clean Mo(110) surface, C atom (bonded to H, 2 C and Ru, and to Mo of the surface; one of 2 alike) of intact adsorbed RuCp2, at a coverage of 0.89/nm² | PBEsol ΔSCF on r²SCAN+rVV10 geometries (remark: not checked against measurements; partly dissociated, with a bond stretched by over 18%) | C 1s core-level shift (CLS) referenced to C with one H, 2 C and one Ru as neighbors in the free ruthenocene molecule, with the adsorbate-free substrate's work function added: -1.02 eV
bare m-HfO2(001) surface, C atom (in C2H5O; bonded to 3 H and C) of reacted EtOH (split into C2H5O (on Hf) and H (on O)), at a coverage of 0.95/nm² | PBEsol ΔSCF on r²SCAN+rVV10 geometries (remark: not checked against measurements; the surface is metastable, as it has a lower form; other products may be lower) | core-level C 1s binding-energy shift (relative to C bonded to 3 H and C in gaseous EtOH): -0.49 eV
4H-SiC, interstitial silicon, 4H polytype, charge +4, atom: C with 5 Si at 1.83 to 2.02 Å, 1.8 Å from the defect | r²SCAN ΔSCF (remark: such values missed their lab check) | C 1s XPS chemical shift vs. the equivalent site in the defect-free crystal: 2.99 eV | C 1s BE shift referenced to the mean over C sites in the pristine host: 2.96 eV | initial-state term of ΔEB(C 1s) (defective minus perfect crystal, same site): 3.15 eV | final-state contribution to the C 1s core-level shift relative to the same site in the perfect crystal: -0.16 eV
dehydrated amorphous SiO2 with strained, exposed Si sites and 1.4 free OH/nm², C atom (bonded to 3 H and C; one of 3 alike) of intact adsorbed (2,4-dimethylpentadienyl)(ethylcyclopentadienyl)ruthenium, at a coverage of 0.69/nm² | PBEsol ΔSCF on r²SCAN+rVV10 geometries (remark: not checked against measurements; one small patch, and a learned potential made the glass; the surface is metastable, as it has a lower form) | core-level C 1s binding-energy shift (relative to C bonded to 3 H and C in gaseous Ru(EtCp)(dmpd), 1.51 Å from its heavy neighbour): 0.96 eV
bare RuAl(110) surface, C atom (in C12H13Ru; bonded to H, 2 C and Ru, and to Ru of the surface) of reacted (benzene)(1,3-cyclohexadiene)ruthenium (split into C12H13Ru (on Al and Ru) and H (on Ru)), at a coverage of 1.00/nm² | r²SCAN ΔSCF on r²SCAN+rVV10 geometries (remark: not checked against measurements; other products may be lower) | core-level C 1s binding-energy shift (relative to C bonded to H, 2 C and Ru in gaseous Ru(C6H6)(chd), 1.42, 1.43 and 2.13 Å from its heavy neighbours, after adding the adsorbate-free surface's work function): -0.29 eV | initial-state part of the C 1s shift (relative to C bonded to H, 2 C and Ru in gaseous Ru(C6H6)(chd), 1.42, 1.43 and 2.13 Å from its heavy neighbours, after adding the adsorbate-free surface's work function): 2.19 eV | final-state (screening) part of the C 1s shift (relative to C bonded to H, 2 C and Ru in gaseous Ru(C6H6)(chd), 1.42, 1.43 and 2.13 Å from its heavy neighbours, after adding the adsorbate-free surface's work function): -2.48 eV
bare amorphous InGaZnO4, C atom (in C8H24N4Ta; bonded to 3 H and N; one of 8 alike) of the adsorbed product of the step Ta(NMe2)5 → Ta(NMe2)4* + NMe2*, coverage 0.86 per nm² | PBEsol ΔSCF on r²SCAN+rVV10 geometries (remark: not checked against measurements; one small patch, and a learned potential made the glass; the product may have lower forms) | core-level C 1s binding-energy shift (relative to C bonded to 3 H and N in gaseous Ta(NMe2)5): 0.34 eV
bare GaN(10-10), C atom (in C2H3O2; bonded to 2 O and C) of reacted acetic acid (split into C2H3O2 (on Ga) and H (on N)), coverage 1.01 per nm² | HSE06 ΔSCF on r²SCAN+rVV10 geometries (remark: not checked against measurements; other products may be lower; less sure, as electrons probably drifted into a level that the hole pulls down) | chemical shift ΔEb of the carbon 1s binding energy relative to carbon bonded to 2 oxygen atoms and to carbon in AcOH vapour: -1.46 eV
pristine CoSi2(111) terminated by a complete Si–Co–Si triple layer, C atom (bonded to 3 H and C; C-C 1.48 Å) of intact adsorbed acetylacetone (enol), at a coverage of 0.91/nm² | RPBE ΔSCF on r²SCAN+rVV10 geometries (remark: not checked against measurements) | core-level C 1s binding-energy shift (relative to C bonded to 3 H and C in gaseous Hacac, 1.49 Å from its heavy neighbour, after adding the adsorbate-free surface's work function): -0.90 eV
clean Cu(111) surface, C atom (in CH3; bonded to 3 H, and to 3 Cu of the surface; one of 2 alike) of reacted InMe3 (split into CH3In (on Cu) and 2 × CH3 (on Cu)), at a coverage of 1.14/nm² | RPBE ΔSCF on r²SCAN+rVV10 geometries (remark: not checked against measurements; other products may be lower) | C 1s CLS (ref.: C bonded to 3 H and In in InMe3 gas, WF of adsorbate-free surface added): -0.90 eV
Ru(0001), with a quarter layer of O in hcp hollows (2×2), C atom (bonded to 3 H and C; one of 3 alike) of intact adsorbed tBuNH2, coverage 0.99 per nm² | PBEsol ΔSCF on r²SCAN+rVV10 geometries (remark: not checked against measurements; the hole is probably overscreened in this small cell) | core-level C 1s binding-energy shift (relative to C bonded to 3 H and C in gaseous tBuNH2, after adding the adsorbate-free surface's work function): -0.56 eV
Si(100)-(2×1) with two Cl atoms per dimer, one at each end, C atom (in C4H8O; bonded to 2 H and 2 C; one of 2 alike) of reacted butanal (inserted into a surface Si-Si bond), at a coverage of 0.85/nm² | r²SCAN ΔSCF on r²SCAN+rVV10 geometries (remark: not checked against measurements; other products may be lower) | core-level C 1s binding-energy shift (relative to C bonded to 2 H and 2 C in gaseous butanal, 1.52 and 1.52 Å from its heavy neighbours): -1.13 eV | initial-state part of the C 1s shift (relative to C bonded to 2 H and 2 C in gaseous butanal, 1.52 and 1.52 Å from its heavy neighbours): 0.35 eV | final-state (screening) part of the C 1s shift (relative to C bonded to 2 H and 2 C in gaseous butanal, 1.52 and 1.52 Å from its heavy neighbours): -1.48 eV
bare hexagonal La2O3(0001), C atom (in C2H6N; bonded to 3 H and N) of the adsorbed product of the step SiMe3(NMe2) → SiMe3* + NMe2*, coverage 0.83 per nm² | r²SCAN ΔSCF on r²SCAN+rVV10 geometries (remark: not checked against measurements; the product may have lower forms; a little less sure, as it converged slowly) | ΔBE(C 1s) vs. C bonded to 3 H and 1 N in Me3SiNMe2(g): -1.45 eV | screening part of the carbon 1s core-level shift measured from C with 3 H and one N as bonded neighbours in SiMe3(NMe2) vapour: -1.32 eV
diamond-cubic Ge (Fd-3m, No. 227), carbon–nitrogen complex (C_Ge–N_Ge), at the measured lattice, charge -1, atom: C with 3 Ge at 1.94 Å, part of the defect | PBEsol ΔSCF on r²SCAN geometries (remark: such values missed their lab check; one k-point can split like atoms by about 0.3 eV; less sure, as charge may have moved towards the hole) | C 1s BE shift referenced to the carbon-on-germanium defect with charge 0: -1.61 eV
Ir(111)-(2×2)-O (θ = 1/4, fcc sites), C atom (bonded to O and Co, and to O of the surface) of intact adsorbed CoCp(CO)2, at a coverage of 0.98/nm² | PBEsol ΔSCF on r²SCAN+rVV10 geometries (remark: not checked against measurements; partly dissociated, with a bond stretched by over 18%; at best metastable, as a reacted form is lower; a bond of the surface opens) | C 1s binding energy plus the adsorbate-free surface's work function, minus the 1s binding energy of C bonded to O and Co in gas-phase CoCp(CO)2: -0.80 eV
Al2O3(0001) (α phase, clean surface), C atom (bonded to 3 H and Ga; C-Ga 1.98 Å) of intact adsorbed GaMe3, at a coverage of 0.73/nm² | HSE06 ΔSCF on r²SCAN+rVV10 geometries (remark: not checked against measurements; at best metastable, as a reacted form is lower) | C 1s core-level shift relative to C bonded to 3 H and Ga in gas-phase GaMe3: -0.46 eV
Si0.5Ge0.5(100)-(2×1):H with one H per dimer atom, C atom (in C2H5O; bonded to 2 H, O and C) of reacted MeCHO (turned into C2H5O (with H from the slab, on Si)), at a coverage of 0.82/nm² | PBEsol ΔSCF on r²SCAN+rVV10 geometries (remark: not checked against measurements; one random arrangement of the alloy; other products may be lower) | core-level C 1s binding-energy shift (relative to C bonded to H, O and C in gaseous MeCHO): -3.22 eV
β-Si3N4 (0001) with surface densities of 6.0 nm⁻² for NH2 and 6.0 nm⁻² for NH, C atom (in CH5AlN; bonded to 3 H and Al) of the adsorbed product of the step N-AlMe2* + NH3 → N-AlMe(NH2)* + CH4 (earlier: AlMe3 monomer binds at N-H and loses Me as CH4), at a coverage of 0.67/nm² | HSE06 ΔSCF on r²SCAN+rVV10 geometries (remark: not checked against measurements; the product may have lower forms) | C 1s binding energy shift relative to C bonded to 3 H and Al in gas-phase trimethylaluminum: -2.07 eV
hydroxylated m-ZrO2(-111) at a bridging OH coverage of 4.5 nm⁻², C atom (in C9H24HfN3; bonded to 2 H, N and C; one of 3 alike) of the adsorbed product of the step O-H* + Hf(NEtMe)4 → O-Hf(NEtMe)3* + HNEtMe, at a coverage of 0.75/nm² | HSE06 ΔSCF on r²SCAN+rVV10 geometries (remark: not checked against measurements; the product may have lower forms) | C 1s core-level shift with respect to C bound to 2 H, N and C in gaseous TEMAH: -0.67 eV
bare TiN(100) surface, C atom (bonded to 2 H, C and I) of intact adsorbed EtI, at a coverage of 0.86/nm² | PBEsol ΔSCF on r²SCAN+rVV10 geometries (remark: not checked against measurements) | core-level C 1s binding-energy shift (relative to C bonded to 2 H, C and I in gaseous EtI, after adding the adsorbate-free surface's work function): -3.56 eV
C (Fd-3m, No. 227), substitutional lithium impurity, charge -3, atom: C with 3 C at 1.48 Å and 1 Li at 1.73 Å, 1.7 Å from the defect | HSE06 ΔSCF on r²SCAN geometries (remark: such values missed their lab check) | C 1s core-level binding energy shift from the defect-free crystal: -6.01 eV